Calculated properties

We ran transition-state theory on optB88-vdW//r2SCAN+rVV10 (no better than guessing on published processes) on the initial uptake of bis(ethylcyclopentadienyl)ruthenium after the inhibitor butanal (100 Pa; a full layer wherever it stays) on pristine Ru(0001) compared with an amorphous Si3N4 surface carrying 4.3 NH2 and 4.3 NH groups per nm² (precursor pressure of 10 Pa) (remark: r2SCAN+rVV10 missed its lab check on sticking probabilities; first steps on ideal surfaces, not a film's selectivity; one patch of a glass that a learned potential made; the slab has a lower form; this approach missed its lab check on selectivity; uptake on Ru(0001) is rough; uptake on Si3N4 is rough) and found that its log10 of the uptake rate ratio of Ru(0001) to Si3N4 at 150 °C is 9.4, its log10 of the uptake rate ratio of Ru(0001) to Si3N4 at 250 °C is 7.5 and its log10 of the uptake rate ratio of Ru(0001) to Si3N4 at 350 °C is 6.3.